Within scalar-relativistic PBE0, the boron–oxygen neutral-atom pair in isolation (lowest electronic state found, relative to the separated-atom limit) (remark: not checked against measurements) is found to have an interaction energy (0.6 Å apart) of 67.11 eV, an interaction energy (0.7 Å apart) of 30.46 eV, an interaction energy (0.8 Å apart) of 10.27 eV, an interaction energy (0.9 Å apart) of -0.415 eV and an interaction energy (1 Å apart) of -5.696 eV.